First-principles data

Within r2SCAN-D4//PBE0-D3(BJ), the gas-phase reaction LaCl2Br → LaCl2 + Br (remark: not checked against measurements) is found to have a bond dissociation enthalpy (BDE) at 298 K of 454.7 kJ/mol.
the gas-phase reaction GeCl3(StBu) → GeCl3 + StBu was studied in ωB97M-V//PBE0-D3(BJ) (remark: not checked against measurements), where its bond dissociation enthalpy (BDE) at 298 K equals 296.9 kJ/mol, its G(products) − G(reactants) at 298 K and 1 bar equals 242 kJ/mol, its G(products) − G(reactants) at 500 K and 1 bar equals 202 kJ/mol and its G(products) − G(reactants) at 700 K and 1 bar equals 163 kJ/mol.
Within ωB97M-V//PBE0-D3(BJ), the gas-phase reaction Ti(OMe)4(NMe3) → Ti(OMe)4 + NMe3 (remark: not checked against measurements) is found to have a bond dissociation enthalpy (BDE) at 298 K of 63.3 kJ/mol, a G(products) − G(reactants) at 298 K and 1 bar of 7 kJ/mol, a G(products) − G(reactants) at 500 K and 1 bar of -28 kJ/mol and a G(products) − G(reactants) at 700 K and 1 bar of -63 kJ/mol.
the gas-phase reaction Y(tBu)Cl2 → YCl2 + tBu was studied in r2SCAN-D4//PBE0-D3(BJ) (remark: not checked against measurements), where its bond dissociation enthalpy (BDE) at 298 K equals 224.1 kJ/mol.